DFT results

| Compound | System | Method | Remark | Result |
|---|---|---|---|---|
| TiCp(NH) adsorbed on N/Ti-terminated TiN(100) | - | rev-vdW-DF2 | - | q$_{ads}$ (Bader) -0.12 e; adsorption-induced work function change at a coverage of one adsorbate per 1.07 nm² 0.21 eV; highest-frequency harmonic mode of the adsorbate 3432 cm-1 |
| SiMe3(OMe) adsorbed on bare RuAl(110) | not dissociated, surface concentration 1.00E14 cm-2 | r²SCAN+rVV10 | at best metastable, as a reacted form is lower in r2SCAN+rVV10 | adsorbate net charge from Bader analysis -0.02 e; adsorbate-induced work-function shift, Δφ -1.22 eV |
| Ir(CO)3 adsorbed on Ir(211) | - | rev-vdW-DF2 | - | q$_{ads}$ (Bader) -0.23 e; adsorption-induced work function change at a coverage of one adsorbate per 1.09 nm² 0.56 eV; highest-frequency harmonic mode of the adsorbate 2008 cm-1 |
| Si(CH$_3$)(N(C(CH$_3$)(NCH$_3$))(CH$_3$)) in the adsorbed state on the (111) face of Ni | - | rev-vdW-DF2 | - | q$_{ads}$ (Bader) 0.40 e; adsorption-induced work function change at a coverage of one adsorbate per 0.85 nm² -1.99 eV; highest-frequency harmonic mode of the adsorbate 3077 cm-1 |
| Hf(NEtMe)4 adsorbed on fluorinated α-Al2O3(0001), with 15.3 bridging F per nm² | coverage 0.73 per nm², intact | r²SCAN+rVV10 | - | adsorbate net charge from Bader analysis 0.05 e; adsorption-induced change in vacuum level, ΔE$_{vac}$ 0.07 eV |
| SiH$_3$SiH$_2$SiH$_2$/RuSi(110) (CsCl-type, Ru/Si-terminated) | - | rev-vdW-DF2 | an adsorbate has partly split | q$_{ads}$ (Bader) 0.68 e; adsorption-induced work function change at a coverage of one adsorbate per 0.97 nm² 0.03 eV; highest-frequency harmonic mode of the adsorbate 2122 cm-1 |
| Ru(EtCp)2 adsorbed on bare Mo(110) | not dissociated, surface concentration 0.89E14 cm-2 | r²SCAN+rVV10 | partly dissociated, with a bond stretched by over 18% | adsorbate net charge from Bader analysis -1.94 e; adsorbate-induced work-function shift, Δφ -1.49 eV |
| HfCl$_4$ adsorbed on Si(111)-(1×1)-F with monolayer F termination of the top Si atoms | not dissociated, surface concentration 0.87E14 cm-2 | r²SCAN+rVV10 | an idealized termination; at best metastable, as a reacted form is lower in r2SCAN+rVV10 | adsorbate net charge from Bader analysis 0.04 e; adsorption-induced change in vacuum level, ΔE$_{vac}$ 0.15 eV |